1. monoclinic MgZn2O3 (Cm): DFT-PBEsol configurational energy (Imm2 ordering taken as zero) 0.711 meV atom⁻¹
2. orthorhombic BaPbTiSnO6 (Ama2): revPBE (remark: doubtful: it includes the strain energy of another functional's geometry) configurational energy (Imm2 ordering taken as zero) -0.339 meV atom⁻¹
3. orthorhombic SbNbCl4I4 (Cmmm): MACE-MPA-0 (machine-learned potential) (remark: doubtful: it includes the strain energy of another functional's geometry) configurational energy (Imm2 ordering taken as zero) 5.927 meV atom⁻¹
4. orthorhombic InGaAlP3 (C222): PW91 (remark: doubtful: it includes the strain energy of another functional's geometry) configurational energy (Imm2 ordering taken as zero) 0.693 meV atom⁻¹
5. monoclinic PbCd2S3 (Cc), Cc ordering: RPBE configurational energy (Imm2 ordering taken as zero) 0.040 meV atom⁻¹
6. monoclinic GeSc2Se2Te2 (C2): DFT-PBEsol configurational energy (Imm2 ordering taken as zero) 2.401 meV atom⁻¹
7. orthorhombic SnGe2SiO8 (Pmmm): PBEsol+D3(BJ) (remark: doubtful: it includes the strain energy of another functional's geometry) configurational energy (Imm2 ordering taken as zero) 11.35 meV atom⁻¹
8. monoclinic Al2GaP3 (Cm): DFT-PBEsol configurational energy (Imm2 ordering taken as zero) -0.256 meV atom⁻¹
9. orthorhombic SnGeSi4 (C222): DFT (LDA) (remark: doubtful: it includes the strain energy of another functional's geometry) configurational energy (Imm2 ordering taken as zero) -0.366 meV atom⁻¹
10. monoclinic TaNbN2 (C2): TPSS (remark: doubtful: it includes the strain energy of another functional's geometry) configurational energy (Imm2 ordering taken as zero) -2.772 meV atom⁻¹
11. orthorhombic In2Ga2AlN5 (C222_1): DFT-r2SCAN (remark: doubtful: it includes the strain energy of another functional's geometry) configurational energy (Imm2 ordering taken as zero) -1.129 meV atom⁻¹
12. Ga3PAs2 (Cc): revPBE configurational energy (Imm2 ordering taken as zero) -0.477 meV atom⁻¹
13. monoclinic MgZn2S3 (Cm), Cm ordering: HSEsol (remark: doubtful: it includes the strain energy of another functional's geometry) configurational energy (Imm2 ordering taken as zero) 3.408 meV atom⁻¹
14. monoclinic Cd3SSe2 (Cc): DFT-r2SCAN (remark: doubtful: it includes the strain energy of another functional's geometry) configurational energy (Imm2 ordering taken as zero) -0.364 meV atom⁻¹
15. BaSrZr2O6 (P4/mmm), P4/mmm order with 67% unlike pairs: r²SCAN+rVV10 (remark: doubtful: it includes the strain energy of another functional's geometry) configurational energy (Imm2 ordering taken as zero) 12.54 meV atom⁻¹
16. monoclinic CdZn2Se3 (Cc): DFT-PBE configurational energy (Imm2 ordering taken as zero) -0.258 meV atom⁻¹
17. orthorhombic GaScAl2O6 (Pmma), Pmma-ordered, unlike-pair fraction 33%: AM05 (remark: doubtful: it includes the strain energy of another functional's geometry) configurational energy (Imm2 ordering taken as zero) -3.683 meV atom⁻¹
18. NaLaZr2O6 (Pmma), Pmma order with 33% unlike pairs: SevenNet-0+D3(BJ) (machine-learned potential) configurational energy (Imm2 ordering taken as zero) -21.54 meV atom⁻¹
19. LaLuAl2O6 (Pmma), Pmma order with 33% unlike pairs: vdW-DF-C09 (remark: doubtful: it includes the strain energy of another functional's geometry) configurational energy (Imm2 ordering taken as zero) 5.978 meV atom⁻¹
20. monoclinic Sc3InAlN5 (C2/m): WC (remark: doubtful: it includes the strain energy of another functional's geometry) configurational energy (Imm2 ordering taken as zero) -15.02 meV atom⁻¹
21. orthorhombic MgZnHgTe3 (C222_1): DFT-PBE (remark: doubtful: it includes the strain energy of another functional's geometry) configurational energy (Imm2 ordering taken as zero) 0.651 meV atom⁻¹
22. monoclinic TiWTaC3 (C2/c): PW91 (remark: doubtful: it includes the strain energy of another functional's geometry) configurational energy (Imm2 ordering taken as zero) -0.729 meV atom⁻¹
23. monoclinic Sn3SSeTe (C2), C2-ordered, unlike-pair fraction 71%: B3LYP (remark: doubtful: it includes the strain energy of another functional's geometry) configurational energy (Imm2 ordering taken as zero) -2.840 meV atom⁻¹
24. orthorhombic SrCaSn2O6 (Pmma), Pmma-ordered, unlike-pair fraction 67%: DFT-HSE06 (remark: doubtful: it includes the strain energy of another functional's geometry) configurational energy (Imm2 ordering taken as zero) 4.378 meV atom⁻¹